First-principles data

Crystal, System, Theory, Remark, ¹⁷O quadrupolar coupling constant C_Q [MHz]
amorphous InGaZnO4, "O atom (bonded to 2 In and 1 Ga; 3.04 Å from the defect) at an O vacancy (charge 0; the missing O was bonded to 2 Ga and 1 Zn; nearest metals Ga at 1.4 Å, Ga at 1.5 Å, Zn at 2.8 Å, In at 2.9 Å and In at 3.4 Å)", LAK on r2SCAN geometries, such values missed their lab check; a learned potential made the glass; includes a lasting rearrangement of the glass, -4.76